Calculated properties

B20 AlPt (P2₁3, No. 198), aluminum-site germanium, 1 in 16 by HSE06 → substitution energy 1.53 eV
ZrIrP (Pnma), Te substituting for P, 1 in 8 by OFR2 (remark: doubtful: it includes the strain energy of another functional's geometry) → substitution energy 2.68 eV
InPdSr (Pnma, No. 62), palladium-site cadmium, 1 in 8 by SOGGA11 (remark: doubtful: it includes the strain energy of another functional's geometry) → substitution energy 0.80 eV
Sc₂YCaSe₄ (P2/m, No. 10), calcium-site strontium, 1 in 4 by r2SCAN → substitution energy 0.17 eV